Calculated properties

Task: estimate the HSE06 on r²SCAN geometries result for an In atom (bonded to 6 O; 3.52 Å from the defect) at an O vacancy (charge +2; the missing O was bonded to 2 In, 1 Ga and 1 Zn; nearest metals Ga at 2.2 Å, Zn at 2.4 Å, In at 2.4 Å, In at 3.0 Å and Zn at 3.4 Å) in InGaZnO4 (amorphous) (remark: such values missed their lab check, which had only other elements; a learned potential made the glass).
Answer: QCC C_Q for In-115 -155 MHz